Simulation summary

formula, space group, theory, result
GeO₆Sr₂Ti, Fm3̄m, r2SCAN shifted to the HSE06 gap, "long-wavelength refractive index 2.08; electronic contribution to the dielectric constant 4.31; real refractive index (589 nm) 2.13; Vd 28; E_onset (direct absorption, α = 1/μm) 4.52 eV; calculated absorption threshold measured from the band-gap energy 0.13 eV"
potassium chromite, R3̄m, r2SCAN+U shifted to the HSE06 gap, long-wavelength refractive index 1.97; electronic contribution to the dielectric constant 3.87; real refractive index (589 nm) 2.01; long-wavelength birefringence 0.123; birefringence Δn at 589 nm 0.139; Vd 32